B2BaOsRe (I-4m2) by r2SCAN meta-GGA -> net magnetic moment μ 0.0 μB/atom
Mg2Se4Sn (Cmmm) by r2SCAN+rVV10 -> net magnetic moment μ 0.0 μB/atom
As4In3LiMg (P-4m2) by r2SCAN+rVV10 -> net magnetic moment μ 0.0 μB/atom
Cl2NaTl (R-3m) by r2SCAN+rVV10 -> net magnetic moment μ 0.0 μB/atom
GaAl5Te9 (Cm) by r2SCAN meta-GGA -> net magnetic moment μ 0.0 μB/atom
Al4AsP3 (Amm2) by r2SCAN+rVV10 -> net magnetic moment μ 0.0 μB/atom
Ga2InOs (P-42_1m) by r2SCAN+rVV10 -> net magnetic moment μ 0.0 μB/atom
ZnAl2GeSb4 (I-4) by r2SCAN+rVV10 -> net magnetic moment μ 0.0 μB/atom
Fe2RuTe3Se3 (P212121) by r2SCAN+rVV10 -> net magnetic moment μ 0.0 μB/atom
Th3P4-type La3S4 by r2SCAN meta-GGA -> net magnetic moment μ 0.0 μB/atom
CdGe8Se2 (P-3m1) by r2SCAN+rVV10 -> net magnetic moment μ 0.0 μB/atom
V3Be7Si2 (R3m) by r2SCAN meta-GGA -> net magnetic moment μ 0.0 μB/atom
ScSi3Zr4 (I4/mcm) by r2SCAN meta-GGA -> net magnetic moment μ 0.4 μB/atom
3R-MoSSe (R3m) by vdW-DF-cx -> net magnetic moment μ 0.0 μB/atom
O6PbRa2Ti (Amm2) by r2SCAN meta-GGA -> net magnetic moment μ 0.0 μB/atom
Hf2PtRh (Cmcm) by r2SCAN meta-GGA -> net magnetic moment μ 0.0 μB/atom